1. Ba2Mg3O6Sr in C2, #5: LDA energy relative to the composition-weighted average of BaMgO2 and SrMgO2 in their P3121 forms 3.867 meV/atom